DFT results

Cu3Ag3Sn2 in P2_1/m, superlattice with a 2 + 2 repeat by PET-OMat-S (machine-learned potential) → enthalpy of formation 0.0 eV/atom